Calculated properties

| Formula | Space group | Case | Method | Remark | Result | measured |
|---|---|---|---|---|---|---|
| monoclinic Ga3Al2N4P | Cm, monoclinic | - | HSE | - | calculated largest Eg near the Fermi energy 1.264 eV; calculated energy gap between occupied and unoccupied states 1.264 eV | - |
| tetragonal K3NO3 | I4cm, tetragonal | - | DFT-LDA | - | calculated largest Eg near the Fermi energy 1.901 eV; calculated energy gap between occupied and unoccupied states 0.266 eV | - |
| HfSnS3Se | P-1 | - | HSE06+D3(BJ) | - | calculated largest Eg near the Fermi energy 1.201 eV; calculated energy gap between occupied and unoccupied states 1.201 eV | - |
| cubic CaSiO3 perovskite | Pm-3m | Pd substituting for Ca, 25% Pd | evGW0@r²SCAN | doubtful: the cells may differ in a second way, such as a distortion that only some of them made, so their differences needn't come from the stated change | calculated largest Eg near the Fermi energy 3.585 eV; calculated energy gap between occupied and unoccupied states 3.585 eV | - |
| Pb3Zn3V2TeO14 | P321 | Al substituting for Pb, 1 in 6 | HISS | - | calculated largest Eg near the Fermi energy 3.202 eV; calculated energy gap between occupied and unoccupied states 1.397 eV; net spin magnetization integrated over the cell 1 μB; maximum atom-resolved spin moment 0.174 μB | undoped Pb3Zn3V2TeO14 (trigonal, P321): band gap 3.68 eV |
| monoclinic SrYF5 | C2/c, monoclinic | point defect Br_F (2-fold site), 1 in 20 | DD-r²SCANH | - | calculated largest Eg near the Fermi energy 9.973 eV; calculated energy gap between occupied and unoccupied states 9.973 eV | - |
| GaAl3Sb4 | Pm | neutral Al vacancy (site 1 of 3), 32-atom cell | HSE | - | calculated largest Eg near the Fermi energy 0.847 eV; calculated energy gap between occupied and unoccupied states 0.000 eV | - |
| orthorhombic Mg2Cd3SSe4 | Imm2, orthorhombic | - | HSE | - | calculated largest Eg near the Fermi energy 2.327 eV; calculated energy gap between occupied and unoccupied states 2.327 eV | - |
| InAl5As5Sb | Pm | neutral As-on-Al antisite (site 5 of 5), 24-atom cell | DD-r²SCANH | - | calculated largest Eg near the Fermi energy 0.754 eV; calculated energy gap between occupied and unoccupied states 0.754 eV | - |
| Y2MnAsO8 | I-4m2 | neutral O vacancy (next to 1 Mn), 36-atom cell | r²SCAN-L | doubtful | calculated largest Eg near the Fermi energy 0.718 eV | - |
| trigonal RbLiCrO4 | P31c, trigonal | point defect V_Rb[0], 42-atom cell | HSE | - | calculated largest Eg near the Fermi energy 3.985 eV; calculated energy gap between occupied and unoccupied states 0.000 eV; net spin magnetization integrated over the cell 1 μB; maximum atom-resolved spin moment 0.110 μB | - |
| monoclinic Sr3As2 | C2/m, monoclinic | - | r²SCAN | - | calculated largest Eg near the Fermi energy 0.389 eV; calculated energy gap between occupied and unoccupied states 0.389 eV | - |